formula  case  method  result
rhombohedral LAO  Si_{O}  r²SCAN  shortest Si–O separation, defect charge +6 1.61 angstrom; off-center displacement of Si (charge state +6) 2.21 angstrom; shortest Si–O separation, defect charge +4 1.82 angstrom; off-center displacement of Si (charge state +4) 0.83 angstrom; shortest Si–O separation, defect charge +3 1.69 angstrom; off-center displacement of Si (charge state +3) 0.70 angstrom
rhombohedral BTO  Si_{Ba}  HSE  shortest Si–O separation, defect charge +2 1.64 angstrom; off-center displacement of Si (charge state +2) 1.35 angstrom; shortest Si–O separation, defect charge 0 1.80 angstrom; off-center displacement of Si (charge state 0) 1.03 angstrom; shortest Si–O separation, defect charge -1 1.79 angstrom; off-center displacement of Si (charge state -1) 1.04 angstrom